We ran r2SCAN+rVV10 on monoclinic CrCs₂SSe₂ (C2/c, monoclinic) and found that its electron effective mass at 2° from the normal to the ab plane is 1.1 m0, its electron effective mass me* along the b direction is 4.6 m0 and its electron effective mass at 2° from the a axis is 18 m0.
When monoclinic AlBr₃NSe (P2₁/c, monoclinic) is calculated with r2SCAN+rVV10, the me* at 8° from the (100) plane normal is 5.3 m0, the electron m* at 8° relative to the c axis is 8.9 m0 and the electron effective mass me* along the b direction is 19 m0.
When hexagonal strontium iron nitride Sr₆FeN₅ (P6₃/mcm, hexagonal) is calculated with r2SCAN, the effective mass of conduction electrons within the a–b plane is 2.3 m0.
When Sr2AlVO5 (Ima2) is calculated with r2SCAN+U, the electron mass parallel to the c-axis is 0.71 m0 and the electron effective mass me* along the b direction is 0.79 m0.